ωB97M-V//ωB97X-D3(BJ) predicts that the prereaction complex for the ligand exchange SiBr4(g) + AlI3(g) → SiBr3I(g) + AlBrI2(g) (2S+1 = 1) (remark: not checked against measurements) has a relative enthalpy at 298 K (vs. separated reactants) of -27.1 kJ/mol.
PBE0-D3(BJ)//ωB97X-D3(BJ) predicts that the reactant complex of the gas-phase ligand exchange Ti(N(CH3)2)4 + SiH2Cl2 → TiH(N(CH3)2)3 + SiHCl2N(CH3)2 (2S+1 = 1) (remark: not checked against measurements) has a relative enthalpy at 298 K (vs. separated reactants) of -61.0 kJ/mol.
PBE0-D3(BJ)//ωB97X-D3(BJ) gives the complex of Ti(CH3)F3 with In(CH3)2F formed when TiF4 and In(CH3)3 exchange ligands in the gas phase (2S+1 = 1) (remark: not checked against measurements) a relative enthalpy at 298 K (vs. separated reactants) of -51.5 kJ/mol.
r2SCAN-D4//ωB97X-D3(BJ) predicts that the product complex for the gas-phase abstraction reaction MoOCl4 + GeH3 → MoOCl3 + GeH3Cl (spin-1/2 state) (remark: not checked against measurements) has a relative enthalpy at 298 K (vs. separated reactants) of -207.4 kJ/mol.
PW6B95-D3(BJ)//ωB97X-D3(BJ) predicts that the reactant complex of the gas-phase insertion Ta(CH3)3Cl2 + SiHCl → Ta(SiHCl2)(CH3)3Cl (singlet) (remark: not checked against measurements) has a relative enthalpy at 298 K (vs. separated reactants) of -85.5 kJ/mol.
r2SCAN-D4//ωB97X-D3(BJ) predicts that the reactant complex of the gas-phase abstraction Ru(EtCp)(dmpd) + F → Ru(CH3C(CH2)CHC(CH2)CH2)(EtCp) + HF (doublet; dmpd: 2,4-dimethylpentadienyl) (remark: not checked against measurements) has a relative enthalpy at 298 K (vs. separated reactants) of -254.5 kJ/mol.
PW6B95-D3(BJ)//ωB97X-D3(BJ) (ωB97X-V for some structures) predicts that the reactant complex of the gas-phase oxidative addition Ru(C6H6) + PH3 → RuH(C6H6)(PH2) (triplet) (remark: not checked against measurements) has a relative enthalpy at 298 K (vs. separated reactants) of -141.2 kJ/mol.
PW6B95-D3(BJ)//ωB97X-D3(BJ) gives an intermediate in the gas-phase ligand-exchange reaction Sc(CH3)2Br + Al(CH3)3 → Sc(CH3)3 + Al(CH3)2Br (in the singlet state, with the new bonds and those yet to be cleaved) (remark: not checked against measurements) a relative enthalpy at 298 K (vs. separated reactants) of -137.1 kJ/mol.
PW6B95-D3(BJ)//ωB97X-D3(BJ) predicts that the product complex of the gas-phase ligand exchange NbF5 + In(CH3)3 → Nb(CH3)F4 + In(CH3)2F (singlet) (remark: not checked against measurements) has a relative enthalpy at 298 K (vs. separated reactants) of -102.9 kJ/mol.
PW6B95-D3(BJ)//ωB97X-D3(BJ) predicts that the RC for the gas-phase protolysis Sc(N(CH3)2)3 + N2H4 → Sc(N(CH3)2)2(NH2NH) + HN(CH3)2 (2S+1 = 1) (remark: not checked against measurements) has a relative enthalpy at 298 K (vs. separated reactants) of -108.3 kJ/mol.
PBE0-D3(BJ)//ωB97X-D3(BJ) gives the reactant complex of the gas-phase protolysis Sc(OH)Br2 + H2O → Sc(OH)2Br + HBr (singlet) (remark: not checked against measurements) a relative enthalpy at 298 K (vs. separated reactants) of -111.0 kJ/mol.
ωB97M-V//ωB97X-D3(BJ) gives an intermediate of the gas-phase silylation Pt(acac)2 + SiHCl3 → Pt(SiCl3)(acac) + Hacac (singlet, whose only reacting bonds are the old Pt-O and the new Pt-Si; Hacac: acetylacetone (enol), acac: acetylacetonate) (remark: not checked against measurements) a relative enthalpy at 298 K (vs. separated reactants) of -55.9 kJ/mol.
PBE0-D3(BJ)//ωB97X-D3(BJ) predicts that the reactant complex of the gas-phase oxidative addition Rh(Me-amd)(CO) + CH3CH2I → Rh(Me-amd)(C2H5)I(CO) (singlet; Me-amd: N,N'-dimethylacetamidinate) (remark: not checked against measurements) has a relative enthalpy at 298 K (vs. separated reactants) of -114.1 kJ/mol.
PW6B95-D3(BJ)//ωB97X-D3(BJ) gives the complex of PtClF5 with BCl2F formed when PtF6 and BCl3 exchange ligands in the gas phase (triplet electronic state) (remark: not checked against measurements; strong spin-orbit coupling is left out) a relative enthalpy at 298 K (vs. separated reactants) of -239.2 kJ/mol.
PW6B95-D3(BJ)//ωB97X-D3(BJ) predicts that the reactant complex (RC) of the protolysis Ti(CH3O)Cl3(g) + CH3OH(g) → Ti(CH3O)2Cl2(g) + HCl(g) (2S+1 = 1) (remark: not checked against measurements) has a relative enthalpy at 298 K (vs. separated reactants) of -49.4 kJ/mol.
ωB97M-V//ωB97X-D3(BJ) gives the prereaction complex for the ligand exchange IrCl3(g) + Al(C2H5)3(g) → Ir(C2H5)Cl2(g) + Al(C2H5)2Cl(g) (triplet electronic state) (remark: not checked against measurements; strong spin-orbit coupling is left out) a relative enthalpy at 298 K (vs. separated reactants) of -104.7 kJ/mol.